Simulation summary

formula  case  method  remark  share of the conduction band edge on Sn [%]  spin splitting of the conduction band edge (minority minus majority) [eV]
InAlP2:Sn (P-4m2, [Sn] = 6.8×10²⁰ cm⁻³, 6.25% of In sites)  ordered alloy supercell, periodic charge-neutral doping, pristine r2SCAN lattice constants, SOC not included  LAK on r2SCAN geometries  not checked against measurements; its carriers are neither clearly free nor bound  6.3  0.028
InAlP2 in the P-4m2 structure with 12.5% Sn occupancy of the In sublattice (1.4×10²¹ cm⁻³)  ordered alloy supercell, periodic charge-neutral doping, pristine r2SCAN lattice constants, SOC not included  TASK on r2SCAN geometries  not checked against measurements; its carriers are neither clearly free nor bound  11  0.050